r2SCAN+SOC predicts that Ca3Ga2O12SiSn2 (I41/acd) has a valence spin splitting of 0.00 meV, a valence spin splitting coefficient α of 0.00 eV Å, a conduction spin splitting of 0.00 meV and a conduction spin splitting coefficient α of 0.00 eV Å.
r2SCAN+SOC predicts that Co5KS8 (C2/m) has a valence spin splitting of 0.00 meV, a valence spin splitting coefficient α of 0.00 eV Å, a conduction spin splitting of 0.00 meV and a conduction spin splitting coefficient α of 0.00 eV Å.
r2SCAN+SOC predicts that AlCNa2O7P (P21/m) has a valence spin splitting of 0.00 meV, a valence spin splitting coefficient α of 0.00 eV Å, a conduction spin splitting of 0.00 meV and a conduction spin splitting coefficient α of 0.00 eV Å.
r2SCAN+SOC gives BaCs2O7P2 (P21/c) a valence spin splitting of 0.00 meV, a valence spin splitting coefficient α of 0.00 eV Å, a conduction spin splitting of 0.00 meV and a conduction spin splitting coefficient α of 0.00 eV Å.
r2SCAN+SOC gives Li6O7Pd2 (P-1) a valence spin splitting of 0.00 meV, a valence spin splitting coefficient α of 0.00 eV Å, a conduction spin splitting of 0.00 meV and a conduction spin splitting coefficient α of 0.00 eV Å.
r2SCAN+SOC predicts that NaLi2AuO2 (Pnnm) has a valence spin splitting of 0.00 meV, a valence spin splitting coefficient α of 0.00 eV Å, a conduction spin splitting of 0.00 meV and a conduction spin splitting coefficient α of 0.00 eV Å.
r2SCAN+SOC predicts that KMg2Rb3Sn2 (Pm) has a valence spin splitting of 0.00 meV, a conduction spin splitting of 7 meV and a conduction spin splitting coefficient α of 0.25 eV Å.
r2SCAN+SOC gives F12MgSb2 (C2) a valence spin splitting of 1 meV and a conduction spin splitting of 0.00 meV.
r2SCAN+SOC gives Ba2N4RbRe (Pmn21) a valence spin splitting of 12 meV, a conduction spin splitting of 8 meV and a conduction spin splitting coefficient α of 0.05 eV Å.
r2SCAN+SOC predicts that O11SrTa2V2 (Cm) has a valence spin splitting of 0.00 meV, a conduction spin splitting of 3 meV and a conduction spin splitting coefficient α of 0.11 eV Å.
r2SCAN+SOC gives C16H14N2O10 (P-1) a valence spin splitting of 0.00 meV, a valence spin splitting coefficient α of 0.00 eV Å, a conduction spin splitting of 0.00 meV and a conduction spin splitting coefficient α of 0.00 eV Å.
r2SCAN+SOC predicts that BaCl6Rb2Sr (P21/c) has a valence spin splitting of 0.00 meV, a valence spin splitting coefficient α of 0.00 eV Å, a conduction spin splitting of 0.00 meV and a conduction spin splitting coefficient α of 0.00 eV Å.
r2SCAN+SOC predicts that AgBaFS (P4/nmm) has a valence spin splitting of 0.00 meV, a valence spin splitting coefficient α of 0.00 eV Å, a conduction spin splitting of 0.00 meV and a conduction spin splitting coefficient α of 0.00 eV Å.
r2SCAN+SOC gives NaO4Rb2Re (I-4) a valence spin splitting of 3 meV, a conduction spin splitting of 14 meV and a conduction spin splitting coefficient α of 0.21 eV Å.
r2SCAN+SOC predicts that Ca2N3V (Cmc21) has a valence spin splitting of 8 meV, a conduction spin splitting of 6 meV and a conduction spin splitting coefficient α of 0.05 eV Å.
r2SCAN+SOC gives K2MgSi4O10 (P-1) a valence spin splitting of 0.00 meV, a valence spin splitting coefficient α of 0.00 eV Å, a conduction spin splitting of 0.00 meV and a conduction spin splitting coefficient α of 0.00 eV Å.
r2SCAN+SOC gives N2PaTeY (I4mm) a valence spin splitting of 0.00 meV, a valence spin splitting coefficient α of 0.13 eV Å and a conduction spin splitting of 160 meV.
r2SCAN+SOC gives ClHgLaO2 (P21/m) a valence spin splitting of 0.00 meV, a valence spin splitting coefficient α of 0.00 eV Å, a conduction spin splitting of 0.00 meV and a conduction spin splitting coefficient α of 0.00 eV Å.
r2SCAN+SOC gives GeOF2 (P21) a valence spin splitting of 5 meV and a conduction spin splitting of 0.00 meV.
r2SCAN+SOC predicts that Br8Rb2Sn3 (C2/m) has a valence spin splitting of 0.00 meV, a valence spin splitting coefficient α of 0.00 eV Å, a conduction spin splitting of 0.00 meV and a conduction spin splitting coefficient α of 0.00 eV Å.
r2SCAN+SOC gives TlPaTiO5 (C2/c) a valence spin splitting of 0.00 meV, a valence spin splitting coefficient α of 0.00 eV Å, a conduction spin splitting of 0.00 meV and a conduction spin splitting coefficient α of 0.00 eV Å.
r2SCAN+SOC predicts that Cs2CeSc2Se6 (C2/m) has a valence spin splitting of 0.00 meV, a valence spin splitting coefficient α of 0.00 eV Å, a conduction spin splitting of 0.00 meV and a conduction spin splitting coefficient α of 0.00 eV Å.
r2SCAN+SOC gives C2H6N2S (P-1) a valence spin splitting of 0.00 meV, a valence spin splitting coefficient α of 0.00 eV Å, a conduction spin splitting of 0.00 meV and a conduction spin splitting coefficient α of 0.00 eV Å.
r2SCAN+SOC gives C12H19BO4 (P-1) a valence spin splitting of 0.00 meV, a valence spin splitting coefficient α of 0.00 eV Å, a conduction spin splitting of 0.00 meV and a conduction spin splitting coefficient α of 0.00 eV Å.
r2SCAN+SOC predicts that CsRbSiOSeS (C2/m) has a valence spin splitting of 0.00 meV, a valence spin splitting coefficient α of 0.00 eV Å, a conduction spin splitting of 0.00 meV and a conduction spin splitting coefficient α of 0.00 eV Å.
r2SCAN+SOC predicts that CsLaNb2O7 (P4/mmm) has a valence spin splitting of 0.00 meV, a valence spin splitting coefficient α of 0.00 eV Å, a conduction spin splitting of 0.00 meV and a conduction spin splitting coefficient α of 0.00 eV Å.
r2SCAN+SOC predicts that Fr2K4Zn2O5 (C2/m) has a valence spin splitting of 0.00 meV, a valence spin splitting coefficient α of 0.00 eV Å, a conduction spin splitting of 0.00 meV and a conduction spin splitting coefficient α of 0.00 eV Å.
r2SCAN+SOC gives LaSe4Tl2Y (P2/m) a valence spin splitting of 0.00 meV, a valence spin splitting coefficient α of 0.00 eV Å, a conduction spin splitting of 0.00 meV and a conduction spin splitting coefficient α of 0.00 eV Å.
r2SCAN+SOC predicts that As2Ca2CsK (P4mm) has a valence spin splitting of 6 meV, a valence spin splitting coefficient α of 0.11 eV Å and a conduction spin splitting of 0.00 meV.
r2SCAN+SOC gives La2Se3 (Pnma) a valence spin splitting of 0.00 meV, a valence spin splitting coefficient α of 0.00 eV Å, a conduction spin splitting of 0.00 meV and a conduction spin splitting coefficient α of 0.00 eV Å.
r2SCAN+SOC predicts that Br3InPb (P21/m) has a valence spin splitting of 0.00 meV, a valence spin splitting coefficient α of 0.00 eV Å, a conduction spin splitting of 0.00 meV and a conduction spin splitting coefficient α of 0.00 eV Å.
r2SCAN+SOC gives C4H8N4O2 (P-1) a valence spin splitting of 0.00 meV, a valence spin splitting coefficient α of 0.00 eV Å, a conduction spin splitting of 0.00 meV and a conduction spin splitting coefficient α of 0.00 eV Å.